Simulation summary

formula; symmetry; functional; remark; result
Rb4BeP2; R-3m; r2SCAN+D3(BJ)-ATM; -; harmonic mean of the directional hole effective masses 1.914 mₑ
In3AlP4; Pm; r²SCAN; -; average P-site bond length (4 nearest neighbors) 2.511 angstrom
CoPdTiZr; No. 99; GGA-PBEsol; doubtful: it relaxed to a cell whose proportions differ from the given one's by over 8%; atomic volume 15.2 Å³/atom
Fe2GaV; No. 123; HSE; -; "D(E) averaged from about 0.2 eV below to about 0.2 eV above EF 0.038 states/eV per atom; G_VRH 169.4 GPa; isotropic Young's modulus in the Voigt–Reuss–Hill (VRH) scheme 412.7 GPa; elastic tensor component C11 456.3 GPa; elastic tensor component C12 125.2 GPa; elastic tensor component C13 144.0 GPa"